First-principles data

A neutral Sb interstitial in Ge2BiSb3Te8 (space group Cm) (supercell size: 42 atoms) was studied in r²SCAN+rVV10, where its maximum atomic displacement in the host lattice equals 0.532 Å.
A neutral Si interstitial in Sc2FeSiSn (space group C2/m) (supercell size: 30 atoms) was studied in DFT-PBEsol, where its maximum atomic displacement in the host lattice equals 0.409 Å.
Within DFT-r2SCAN, a neutral Pb interstitial in PbVO3Cl (space group Pnma) (supercell size: 48 atoms) is found to have a maximum atomic displacement in the host lattice of 1.672 Å.
A neutral Se interstitial in KAsSeO6 (space group P312) (supercell size: 27 atoms) was studied in DFT-r2SCAN, where its maximum atomic displacement in the host lattice equals 2.218 Å.
A neutral missing O atom (site 4 of 4) in YLuTa2O8 (space group C2) (supercell size: 24 atoms) was studied in DFT-r2SCAN, where its maximum atomic displacement in the host lattice equals 0.241 Å.
Within DFT-r2SCAN, a neutral interstitial He atom in Ti3WAl2 (space group P4/mmm) (supercell size: 24 atoms) is found to have a maximum atomic displacement in the host lattice of 0.171 Å.
A neutral interstitial H atom in MgZn2O3 (space group P-3m1) (supercell size: 48 atoms) was studied in DFT-r2SCAN, where its maximum atomic displacement in the host lattice equals 0.274 Å.
A neutral missing O atom (site 3 of 4) in ordered Hf0.5Ti0.5SiO4 (space group P3) (supercell size: 36 atoms) was studied in DFT-r2SCAN, where its maximum atomic displacement in the host lattice equals 0.307 Å.
Within DFT-r2SCAN, a neutral Ni interstitial in SrIrNiZn (space group R3m) (supercell size: 32 atoms) is found to have a maximum atomic displacement in the host lattice of 0.368 Å.
A neutral O interstitial in NbWCo4 (space group P-3m1) (36-atom cell) was studied in DFT-r2SCAN, where its maximum atomic displacement in the host lattice equals 0.334 Å.
Within DFT-r2SCAN, a neutral interstitial H atom in HgPbO3 (space group R-3) (supercell size: 40 atoms) is found to have a maximum atomic displacement in the host lattice of 0.306 Å.
A neutral He interstitial in Mg4Zn3 (space group P6/mmm) (42-atom cell) was studied in DFT-r2SCAN, where its maximum atomic displacement in the host lattice equals 0.631 Å.
A neutral N interstitial in ordered Hf0.5Zr1.5VN3 (space group P-1) (supercell size: 24 atoms) was studied in DFT-r2SCAN, where its maximum atomic displacement in the host lattice equals 0.432 Å.
Within DFT-r2SCAN, a neutral missing O atom in strontium zincate (space group P3121) (supercell size: 36 atoms) is found to have a maximum atomic displacement in the host lattice of 0.429 Å.
A neutral O interstitial in MgIrO4 (space group P21/c) (supercell size: 24 atoms) was studied in DFT-r2SCAN, where its maximum atomic displacement in the host lattice equals 0.278 Å.
A neutral In interstitial in Y3PdIn5 (space group P31m) (27-atom cell) was studied in DFT-r2SCAN, where its maximum atomic displacement in the host lattice equals 2.372 Å.
Neutral antisite vanadium on the Ti sublattice (6-fold site) in Ti3VC2 (space group P63/mmc) (supercell size: 48 atoms) was studied in DFT-r2SCAN (remark: doubtful: the cells may differ in a second way, such as a distortion that only some of them made, so their differences needn't come from the stated change), where its maximum atomic displacement in the host lattice equals 0.204 Å.
Within DFT-r2SCAN, a neutral O vacancy in La2ZnPtO6 (space group R-3) (30-atom cell) is found to have a maximum atomic displacement in the host lattice of 0.356 Å.
Within DFT-PBEsol, a neutral interstitial Cu atom in Ge6SSe4Te (space group P1) (supercell size: 24 atoms) is found to have a maximum atomic displacement in the host lattice of 0.308 Å.
A neutral Cu interstitial in MgSn3Zn2O6 (space group Cm) (24-atom cell) was studied in r²SCAN+D3(BJ) (remark: doubtful: a label or description may not fit the structure that was computed), where its maximum atomic displacement in the host lattice equals 0.136 Å.
A neutral interstitial H atom in Ca2Rh3Ni (space group R-3m) (supercell size: 24 atoms) was studied in DFT-r2SCAN, where its maximum atomic displacement in the host lattice equals 0.103 Å.
Within DFT-r2SCAN, a neutral interstitial C atom in Ti3B2 (space group P4/mbm) (supercell size: 30 atoms) is found to have a maximum atomic displacement in the host lattice of 0.294 Å.
Within DFT-r2SCAN, a neutral interstitial H atom in ordered NaNbSe1.5S0.5 (space group P3m1) (supercell size: 32 atoms) is found to have a maximum atomic displacement in the host lattice of 0.073 Å.
Neutral antisite Co on the Zr sublattice (14-fold site) in Zr6CoSe2 (space group P31m) (supercell size: 27 atoms) was studied in DFT-r2SCAN (remark: doubtful), where its maximum atomic displacement in the host lattice equals 0.117 Å.